First-principles data

r2SCAN run on MgAl2SiN4 (I-42m) finished: ΔEf = -1.46 eV/atom
r2SCAN run on BeGaBO4 (R-3, #148) finished: ΔEf = -2.47 eV/atom
r2SCAN+rVV10 run on Ba2HfTe4 (Pbam) finished: ΔEf = -1.55 eV/atom
r2SCAN+rVV10 run on CdZnTe2 (P-4m2, #115) finished: ΔEf = -0.51 eV/atom